| Formula | Space group | System | Method | Remark | Effective mass of electrons [m_0] | experiment |
|---|---|---|---|---|---|---|
| HfZr3S8 | I-42m | at a pressure of 1.5 GPa | GGA-PBEsol | - | 0.20 | - |
| SiGe | Pmm2 | - | GGA-PBE | doubtful | 0.11 | - |
| SnZnO2 | P4mm | - | PBE+D3(BJ) | - | 0.44 | - |
| AlVO4 | I-4m2 | (100) in-plane biaxial strain of -0.5% | GGA-PBE | doubtful | 0.44 | - |
| GaAlO3 | Cm | - | LDA | - | 0.32 | - |
| Cd2HgZn3Se6 | P3m1 | - | PBE+D3(BJ) | doubtful: the gap is so narrow that the bands may be inverted | 0.04 | - |
| Zn2Ge3Pb3O8 | P4mm | - | LDA | doubtful: the gap is so narrow that the bands may be inverted | 0.56 | - |
| hexagonal GeSb2Te4 | R-3m | - | r2SCAN+rVV10 | - | 0.14 | - |
| MnSiCO | Cm | +0.75% biaxial strain in the (001) plane | GGA-PBE | - | 1.64 | - |
| I2O5 | P21/c | - | vdW-DF-C09 | - | 0.76 | - |
| Mg6S4SeTe | P3m1 | - | GGA-PBE | - | 0.24 | - |
| orthorhombic tridymite (SiO2) | C2221 | +1% uniaxial strain parallel to [100] | r²SCAN | - | 0.55 | SiO2 (amorphous): electron mass = 0.5 m_e (film, tunnelling effective mass, thermally grown thin oxide, Fowler-Nordheim tunnelling) |
| MgSnO2 | P4mm | - | PBE+rVV10L | doubtful | 0.53 | - |
| ScInGaN3 | Imm2 | - | LDA | - | 0.21 | - |
| Al4HfTiO10 | Amm2 | (001) in-plane biaxial strain of +1.2% | GGA-PBEsol | doubtful | 3.72 | - |
| MoWS2Se2 | P-6m2 | biaxially strained by +1.5% in the (0001) plane, cell otherwise fixed | GFN1-xTB (tight binding) | - | 0.55 | - |
| SnSi7C8 | P3m1 | - | GGA-PBE | - | 0.39 | - |
| InAlO3 | R32 | (0001) in-plane biaxial strain of +1% | PBE+D3(BJ) | - | 0.26 | - |
| PbCaSn2O6 | P4/mmm | - | GGA-PBE | - | 0.23 | - |
| CuGaSiO4 | I212121 | at a pressure of 3 GPa | GLLB-SC | - | 0.43 | - |
| B6N5P | P-6m2 | - | PBE+D3 | - | 0.11 | - |
| InGa3O6 | Cm | at a pressure of 12 GPa | PBE+D3(BJ) | - | 0.23 | - |
| WSnO4 | Pnna | - | r2SCAN+rVV10 | - | 2.87 | - |
| HfSe2 | - | sheet | PBE+D3(BJ) | - | 0.31 | - |